Simulation summary

formula; space group; system; theory; remark; E_f [eV atom⁻¹]; experiment
trigonal TaWC; P-3m1, #164; -; r2SCAN; -; -0.4; -
Sc2HfPd3Ge3; Amm2; -; vdW-DF3-opt2; doubtful: it includes the strain energy of another functional's geometry; -0.9; -
tetragonal MgZrPd2; P4/mmm, #123; -; mBEEF; doubtful: it includes the strain energy of another functional's geometry; -0.8; -
Ti2GaN; P63/mmc; -; r2SCAN; -; -1.3; -
Ti4AlGeN2; P-6m2; -; HSE06; doubtful: it includes the strain energy of another functional's geometry; -1.3; -
tetragonal diiron boride; -; -; RPA@PBEsol; doubtful: it includes the strain energy of another functional's geometry; -0.3; formation enthalpy -17 kcal/mol, or -0.246 eV/atom (298 K)
KGaH2; Cmcm; -; r2SCAN+D3(BJ)-ATM+SOC; doubtful: it includes the strain energy of another functional's geometry; -0.3; -
PtNb2Te6; C2/m; sheet, 1 layer; r2SCAN; doubtful: it includes the strain energy of another functional's geometry; -0.4; -
orthorhombic Mg2InCuAl3Ge2; Amm2, #38; -; HSE06; -; -0.1; -
orthorhombic MgCrAlO4; Imma, #74; -; HSE06; -; -2.6; -
rhombohedral Pd3Zn2Al2; R-3m, #166; -; optB86b-vdW; doubtful: it includes the strain energy of another functional's geometry; -0.6; -
orthorhombic magnesium orthogermanate (Mg2GeO4); Imma, #74; -; HSE06; -; -2.4; -